Computed values

crystal  system  functional  remark  result
bare Mo(110)  surface Mo atom (bonded to 10 Mo, and to 2 C of the adsorbate; 0.1 Å above the adsorbate-free surface's top heavy atom) beside intact adsorbed 2,2,6,6-tetramethyl-3,5-heptanedione (enol), coverage 0.65 per nm²  PBEsol ΔSCF on r²SCAN+rVV10 geometries  its lab check passed, but had no case like this  E<sub>B</sub>(Mo 3d5/2) (E<sub>F</sub> = 0, calibrated to one experimental line) 227.63 eV; ΔBE(Mo 3d5/2) vs. the substrate peak -0.26 eV
Mo(110)/amorphous Al<sub>2</sub>O<sub>3</sub>/Mo(110) with an excess of 6.2 O atoms nm⁻²  Mo atom (bonded to 1 O at 2.19 Å, 9 Mo at 2.61 to 3.12 Å and 1 Y at 3.46 Å; bonded to the added Y; in the electrode's outer plane) at Y on Al's site (2.4 Å into the amorphous Al2O3 from the electrode's outer plane) in a stack  LAK ΔSCF on r²SCAN geometries  atoms' shifts narrowly missed their lab check; one small model of the interface; the stack has a lower, rebuilt form  Mo 3d5/2 core-electron binding energy (CEBE) from the Fermi level, with one-line calibration to experiment 228.14 eV; Mo 3d BE shift vs. the mean BE inside the defect-free electrode 0.02 eV